Calculated properties

Calculations on the (110) surface of Ca4YSe5 (I4/mmm) (11.6 Å film) with HISS yield a work function φ of 2.05 eV.

With DFT (LDA), we obtain for Ti2MoCo6Ni3 (R3m) a DOS near EF (about ±0.4 eV) of 0.999 states/eV per atom.

Calculations on monoclinic PtNi₆Zn₂ (C2/m) with BEEF-vdW (remark: doubtful: it includes the strain energy of another functional's geometry) yield a formation enthalpy of -0.12 eV per atom.

With DFT (r2SCAN), we obtain for Ag substituting for Hg (site 1 of 2) in LiHg2AlSe4 (I-4) (1 in 10) an energy of substitution of 1.05 eV.

With DFT (PBEsol), we obtain for a (110)-oriented surface of triclinic ScSeS (P1̄) (11.5 Å thin film) a conduction band minimum below the vacuum level of 4.57 eV.

Calculations on triclinic HfTi₅N₄ (P1̄) with DFT (PBEsol) yield a DOS near EF (about ±0.4 eV) of 0.539 states/eV per atom.

Calculations on rhombohedral Co₂AgAl₄ (R3̄m) with PBEsol+DMFT yield a long-time d-shell moment in the paramagnet (maximum over sites) of 0.357 μB and a max. d-shell μ_inst of 1.393 μB.

With r²SCAN+SOC, we obtain for a (110)-oriented surface of orthorhombic Hf₃Se (Cmcm) (10.1 Å thin film) a calculated band gap of 0.00 eV.

Calculations on orthorhombic InGaS₃ (Cmc2₁) with HLE17 yield an average electron effective mass of 0.30 m_e.

Calculations on a neutral Pd interstitial in YbPdBi (F-43m) (24-atom cell) with MS-PBEl (remark: doubtful) yield a DOS near EF (about ±0.4 eV) of 0.606 states/eV per atom.

With mBEEF, we obtain for Cu2ZnSiSSe3 (Cm) a calculated widest gap in the density of states around EF of 1.157 eV and a calculated E_gap (HOMO-LUMO) of 1.157 eV.

With DFT (r2SCAN), we obtain for orthorhombic Sn₃Ge₃Si (Imm2) a lattice parameter along the a axis of 4.250 Å, a cell length b of 4.274 Å and a unit-cell edge length c of 42.35 Å.

With DFT (r2SCAN), we obtain for a (100)-oriented surface of tetragonal Cd₃Zn₂SeTe₄ (I4̄m2) (8.8 Å thin film) a calculated smallest direct gap of 1.706 eV.

Calculations on Pb2CdO2I2 (C2/m) with DFT (r2SCAN) yield a harmonic mean of the directional hole effective masses of 1.079 m_e.

With hybrid DFT (HSE06), we obtain for a (001)-oriented film of ZnWO₄ (thickness ≈ 8 Å, indexed as {101} in the underlying tetragonal cell) a calculated band gap of 3.49 eV.

With hybrid DFT (HSE06), we obtain for a (110)-oriented film of Fr₂Se (film thickness ~15 Å) a conduction band minimum below the vacuum level of 1.60 eV.